Calculated properties

reaction Al(CH3)3(g) + RuO4(g) → RuAl(s) + 3/2 C2H6(g) + 2 O2(g) by CCSD(T) with measured sublimation enthalpies and rev-vdW-DF2's formation energy of the solid => reaction enthalpy at 298 K 0.08 eV
the reaction RhF6(g) + 3 HCHO(g) → Rh(s) + 3 CO(g) + 6 HF(g) by CCSD(T) with measured sublimation enthalpies => reaction enthalpy at 298 K -10.78 eV